Computed values

compound  system  functional  remark  highest occupied level of the slab (after the step, with any gaseous product gone, relative to vacuum) [eV]  lowest unoccupied level of the slab (after the step, with any gaseous product gone, relative to vacuum) [eV]  change in the cell's outward dipole (after the step, with any gaseous product gone, from the surface before the step) [e Å]
α-cristobalite SiO2(101) slab with 4.9 single Si–OH groups per square nanometer of surface  reaction Ga-O-H* + ZrCl4 → Ga-O-ZrCl3* + HCl (next cycle's ligand exchange; following O-H* + GaMe3 → O-GaMe2* + CH4 and then O-GaMe2* + H2O → O-GaMe(OH)* + CH4 and then O-GaMe(OH)* + H2O → O-Ga(OH)2* + CH4; the grafted Ga is bonded to one O and one OH of the surface), slab area 1.63 nm² per cell  r²SCAN+rVV10  the starting surface has a lower form  -7.99  -3.05  -0.80